{"compound": "an isolated pair of neutral He and Pb atoms", "system": "lowest electronic state found, relative to the separate atoms", "method": "scalar-relativistic ωB97M-V", "remark": "not checked against measurements; lacks spin-orbit coupling, which matters here", "pair potential V(r) at r = 1.2 Å [eV]": 12.20, "pair potential V(r) at r = 1.3 Å [eV]": 8.135, "pair potential V(r) at r = 1.4 Å [eV]": 5.457, "pair potential V(r) at r = 1.5 Å [eV]": 3.676, "pair potential V(r) at r = 1.6 Å [eV]": 2.480, "pair potential V(r) at r = 1.8 Å [eV]": 1.120}
{"compound": "fully H-covered Si(111) surface (one terminal H per first-layer Si)", "system": "band of the Si-H stretch of SiH bonded to three Si (4 modes per cell) at the reacting site before the step Si-H* + MoO2Cl2 → Si-MoO2Cl* + HCl, 1.2 nm² per periodic cell", "method": "rev-vdW-DF2", "intensity-weighted average harmonic wavenumber [1/cm]": 2073}
{"compound": "single W adatom on Cu(100) with 0.25 ML Si substituted into the top layer", "method": "r²SCAN+rVV10", "remark": "functionals disagree on its spin; the added element's arrangement is assumed", "distance to the closest Cu atom at the transition state for the easiest surface hop [angstrom]": 2.43, "vertical distance above the clean surface's outermost atom at the saddle of the minimum-barrier hop [angstrom]": 1.89, "Bader charge at the transition state of the lowest-barrier hop [e]": 0.26, "abs(μ_spin) on the adatom (Hirshfeld, easiest-hop saddle) [Bohr magnetons]": 4.02}
{"compound": "dissociative ionization of gaseous CF3CF2CH3 to CH3CF2⁺ + CF3 + 2e⁻ by electron impact", "system": "parent molecule: 1,1,1,2,2-pentafluoropropane", "method": "CCSD(T)//ωB97X-D3(BJ)", "0 K thermochemical threshold energy [eV]": 11.92}
{"compound": "In-Ga-Zn oxide (amorphous, 1:2:1 metal atomic ratio)", "system": "In atom (bonded to 6 O; 3.59 Å from the defect) at an O vacancy holding one H (charge +1; as H on metal; the missing O was bonded to 1 Ga and 3 Zn; nearest metals Zn at 1.7 Å, Zn at 1.9 Å, Zn at 2.1 Å, Ga at 2.7 Å and In at 3.5 Å)", "method": "r2SCAN", "remark": "such values missed their lab check, which had only other elements; a learned potential made the glass", "¹¹⁵In quadrupolar coupling constant C_Q [MHz]": -219, "electric field gradient asymmetry parameter": 0.75}
{"compound": "gas-phase dissociation SiCl3(OiPr) → SiCl3 + OiPr", "method": "PBE0-D3(BJ)//ωB97X-D3(BJ)", "remark": "not checked against measurements", "BDE(0 K) [eV]": 4.82}
{"compound": "low-density a-InGaZnO4 (ρ = 5.24 g/cm³)", "system": "O atom (bonded to 2 In, 1 Ga and 1 Zn at 1.94 to 2.28 Å), quenched, defect-free, sample ID 2", "method": "r²SCAN with semicore states", "remark": "such values missed their lab check; a learned potential made the glass", "electric quadrupole coupling constant C_Q of the O-17 nucleus [MHz]": 2.50}
{"compound": "α-AlF3 (11-20)", "system": "ligand transfer F* + Si(CH3)4 → CH3* + SiF(CH3)3, which hands CH3 to a top Al atom (originally bonded to 5 F), 1.39 nm² slab cell", "method": "r²SCAN+rVV10", "zero-point energy contribution to the activation energy from the adsorbed state [eV]": -0.04, "ZPE(TS) − ZPE(separated reactants) [eV]": -0.01, "ZPE correction to the adsorption energy before reaction [eV]": 0.02, "zero-point contribution to the reaction energy with reactants and products both at infinite separation [eV]": -0.02}
{"compound": "substitutional Ti on the Al sublattice at the Σ9 (221)/[1-10] STGB in CsCl-type NiAl", "system": "area per solute atom of 0.74 nm²", "method": "PBEsol", "remark": "not checked against measurements; the cut leaves faces that lie above the crystal's plain ones", "Rice-Wang ΔW_sep per solute, most favorable free-surface site on either side of the fracture (< 0 embrittling) [eV]": 0.20}
{"compound": "NbI3(ads) on NbSi2(10-12) with Si termination", "method": "detailed balance with unit sticking on rev-vdW-DF2", "remark": "this method missed its lab check on binding energies; the surface itself rearranges", "log10 of the desorption rate constant in s⁻¹ at 200 °C": -34.5, "log10 of the desorption rate constant in s⁻¹ at 300 °C": -25.2, "log10 of the desorption rate constant in s⁻¹ at 400 °C": -18.7}
{"compound": "amorphous-phase In2O3", "system": "O atom (neighbours In at 2.08 Å (which has 5 O), In at 2.28 Å (6 O), In at 2.32 Å (6 O), In at 2.52 Å (6 O)), quenched structure 2, no defects, broadening of 1 eV, energy axis shifted so the ZnO peak matches experiment", "method": "LAK with a full core hole on r²SCAN geometries", "remark": "not checked against measurements; a learned potential made the glass", "maximum cross section σ_max of the sole O K-edge absorption peak [Mb]": 0.97}
{"compound": "cubic diamond (C)", "system": "pair made of As on a lattice site and O on a lattice site (AsC–OC), charge +1, atom: As with 1 O at 1.77 Å and 4 C at 1.78 to 2.20 Å, part of the defect", "method": "PBEsol ΔSCF on r²SCAN geometries", "remark": "such values missed their lab check", "As 3d core-level binding energy shift relative to substitutional As on the C site in charge state +1 [eV]": -0.22}